DFT results

Compound  Space group  Case  Method  a_iso(¹⁴N) [MHz]  ¹⁴N anisotropic hyperfine constant b (A∥ = a + 2b) [MHz]  ¹⁴N quadrupole coupling constant e²qQ/h [MHz]  Quadrupole asymmetry parameter  Spin-up minus spin-down electron count in the atom's Voronoi cell [electrons]  Local s-channel spin population (PAW-sphere projection) [electrons]
Si2N2O  Cmc21  N on O's site next to O on N's site, charge +1, spin 1/2, about C1 symmetry, nucleus: N with 3 Si at 1.71 to 1.73 Å, 2.76 Å from the atom with the most spin  hybrid DFT (HSE06)  1.51  1.99  -2.00  0.04  0.032  0.001